Simulation summary

formula & space group & system & functional & remark & surface energy [J/m^2] \\
\hline
Co$_{3}$Al$_{4}$ & R-3m & (0001) surface, 12.8 Å slab & PET-OMat-S (machine-learned potential) & - & 1.55 \\
BaIrNiSi2 & I-4m2 & (100) surface, 4.0 Å film & MACE-MPA-0 (machine-learned potential) & - & 1.02 \\
Mg$_{3}$HfPd$_{4}$ & P4/mmm & (110) surface, 9.2 Å slab & PET-OMat-S (machine-learned potential) & - & 1.11 \\
Ti5Pd3 & P4/mmm & (110) surface, 10.2 Å film & r2SCAN meta-GGA & - & 1.99 \\
WRh3Al2 & P4/mmm & (110) surface, 12.1 Å film & HSE06 hybrid DFT & doubtful: it includes the strain energy of another functional's geometry & 2.46 \\
Li$_{2}$NiO$_{3}$ & C2/m & (010) surface, 4.2 Å slab & PBEsol+SOC & - & 2.32 \\
antimony selenide (Sb$_{2}$Se$_{3}$) & P2$_{1}$/m & (010) surface, 8.0 Å slab & optB88-vdW & doubtful: it includes the strain energy of another functional's geometry & 0.31 \\
ScZrCu$_{4}$Ga$_{2}$ & P-6m2 & (11-20) surface, 8.3 Å slab & DFT-LDA & doubtful: it includes the strain energy of another functional's geometry & 2.03 \\